Compound & Functional & Remark & Adatom adsorption energy, E$_{ads}$ = E(slab+atom) − E(slab) − E(atom) [eV] \\
\hline
single Pb adatom on H-terminated Si(111) (one H per surface Si atom) & PBEsol & the same calculation in r2SCAN+rVV10 missed its lab check on metal adatoms; it has partly or wholly broken a bond of the surface & -1.520 \\
isolated Ag adatom on Mo(110) under 1.5% biaxial tensile strain & r2SCAN+rVV10 & this method missed its lab check on metal adatoms & -3.061 \\
Co monomer on Cu(111) with a quarter of the first-layer atoms replaced by Ir & PBEsol & the same calculation in r2SCAN+rVV10 missed its lab check on metal adatoms; the added element's arrangement is assumed & -3.919 \\
W monomer on Ta(110) with a quarter of the first-layer atoms replaced by Pt & RPBE & the same calculation in r2SCAN+rVV10 missed its lab check on metal adatoms; the added element's arrangement is assumed & -5.936 \\
a single Au adatom on bare monoclinic ZrO2(-111) & PBEsol & the same calculation in r2SCAN+rVV10 missed its lab check on metal adatoms & -1.197 \\
isolated Mn adatom on Au(111) & PBEsol & the same calculation in r2SCAN+rVV10 missed its lab check on metal adatoms & -3.041 \\
isolated Pt adatom on V(110) & PBEsol & the same calculation in r2SCAN+rVV10 missed its lab check on metal adatoms & -7.466 \\
isolated Al adatom on Ir(111) under 3% biaxial tensile strain & RPBE & the same calculation in r2SCAN+rVV10 missed its lab check on metal adatoms & -4.278 \\
a single Nb adatom on bare GaN(10-10) & rev-vdW-DF2 & the same calculation in r2SCAN+rVV10 missed its lab check on metal adatoms; the adatom is metastable, as it's lower once it enters or rearranges the surface & -5.467 \\
Ag/GaAs(110) (single adatom, bare surface) & rev-vdW-DF2 & the same calculation in r2SCAN+rVV10 missed its lab check on metal adatoms & -1.616 \\
Pt₁ on 3% biaxially strained (tensile) monolayer WSe$_{2}$ & r2SCAN+rVV10 & this method missed its lab check on metal adatoms & -2.947 \\
single gallium adatom on 4H-SiC(0001) bearing one H on each top Si atom & HSE06+D3(BJ)//r2SCAN+rVV10 & the same calculation in r2SCAN+rVV10 missed its lab check on metal adatoms & -0.532 \\